First-principles data

With DFT-PBEsol, we obtain for CuInSn (P42/mmc) a volume of 21.0 Å³ per atom.

Calculations on NbHfLaO6 (P-31c) (under biaxial strain of -0.5% in the (0001) plane) with DFT (r2SCAN) yield a strain normal to the (0001) plane of 0.624 %.

Calculations on Pd3CaB (P4mm) with r2SCAN+rVV10 yield a density of states within about 0.2 eV of the Fermi level of 0.336 states/eV per atom.

Calculations on Ru2SrO6 (P-31m) with DFT-PBEsol yield a volume of 13.4 Å³ per atom.

With PET-MAD-S 1.6 (machine-learned potential), we obtain for ordered Mg0.5Zn0.5RbF3 (Fm-3m) (remark: without LO-TO splitting) a highest zone-center phonon of 477 cm⁻¹.

With DFT-PBEsol, we obtain for Pd3In (Pm-3m) (+2% uniaxial strain along [001]) a density of states within about 0.2 eV of the Fermi level of 0.824 states/eV per atom, a mean Fermi velocity of 3.512 10⁵ m/s, an energy relative to the unstrained cell of 1.140 meV/atom and a uniaxial stress, positive in tension of 1.337 GPa.

Calculations on PdPtFeV (I-4m2) with mBEEF (remark: doubtful) yield a density of states within about 0.2 eV of the Fermi level of 0.642 states/eV per atom, a mean Fermi velocity of 2.970 10⁵ m/s, a spin polarisation near the Fermi level of -62.01 % and a largest spin moment on one atom of 3.060 μB.

With DFT (r2SCAN), we obtain for Hg2OTe (Cm) a density of states within about 0.4 eV of the Fermi level of 0.102 states/eV per atom and a highest zone-centre vibration of the computed cell of 392.6 cm⁻¹.

Calculations on Ag2PbS3 (Cmc21) with DFT (r2SCAN) yield a lowest optical phonon at the zone centre (negative if imaginary) of 22.46 cm⁻¹.

With OFR2, we obtain for Zn3BeTe4 (P-4m2) (under biaxial strain of +2.4% in the (100) plane) a volume of 27.2 Å³ per atom.

With MS1, we obtain for SnHf2O6 (P-31m) a volume of 12.1 Å³ per atom.

Calculations on Al2Co3V (P4/mmm) with DFT (LDA) yield a density of states within about 0.2 eV of the Fermi level of 0.968 states/eV per atom, a spin polarisation near the Fermi level of 37.38 % and a largest spin moment on one atom of 0.571 μB.

With DFT (r2SCAN), we obtain for PdBaO3 (P6_3/mmc) a formation energy of -1.64 eV per atom.

With DFT (r2SCAN), we obtain for cesium hydrosulfide (CsHS) (P2_1/m) a mean electronic relative permittivity of 2.688 and a long-wavelength refractive index (mean over directions) of 1.640.

Calculations on InBPSb (Pmm2) with DFT-PBEsol yield a volume of 20.5 Å³ per atom.

With HSE12s, we obtain for Si5C3 (R3m) (uniaxial strain ε = +1% along [0001]) a density of states within about 0.2 eV of the Fermi level of 0.151 states/eV per atom.